Crystal & Space group & Case & expt. & Method & Remark & Result \\
\hline
TaRh intermetallic & Pmma, orthorhombic & (100) slab, 13.6 Å slab & bulk TaRh (phase not stated): band gap 0 eV (a metal, no gap) & PBEsol+SOC & - & computed band gap 0.00 eV \\
alpha-MoB2 & P6/mmm & N substituting for B, 6.25% N & - & vdW-DF3-opt2 & - & D(E) averaged from about 0.4 eV below to about 0.4 eV above E$_{F}$ 0.420 states/eV per atom \\
NaLiCa$_{2}$In$_{2}$F$_{12}$ & P3, trigonal & - & - & evGW@r²SCAN & - & computed band gap 9.30 eV \\
HfCrP & Pnma & (001) surface, 14.9 Å film & - & PET-OMat-S (machine-learned potential) & - & surface energy per unit area 2.11 J m⁻² \\
VCo$_{3}$Ni$_{2}$ intermetallic & C2/m, monoclinic & - & - & r2SCAN & doubtful & Ni–neighbour distance averaged over the 12 closest atoms 2.495 Å; Co–neighbour distance averaged over the 12 closest atoms 2.498 Å \\
La3Pd2Si2N3 & I4/mmm & Al substituting for Si, 1 in 10 & - & N12 & - & D(E) averaged from about 0.4 eV below to about 0.4 eV above E$_{F}$ 0.367 states/eV per atom \\
gadolinium cobalt silicide (GdCo$_{9}$Si$_{2}$) & I4$_{1}$/amd, tetragonal & Ni substituting for Co (Ni$_{\mathrm{Co}}$) (12-fold site), 1 of 18 replaced & - & r2SCAN & doubtful: it includes the strain energy of another functional's geometry & substitution energy -0.35 eV \\
magnesium cadmium mercury selenide (MgCd$_{2}$Hg$_{2}$Se$_{5}$) & I-4m2, tetragonal & (100) slab, 4.3 Å slab & - & PBEsol & - & VBM depth below vacuum 5.54 eV \\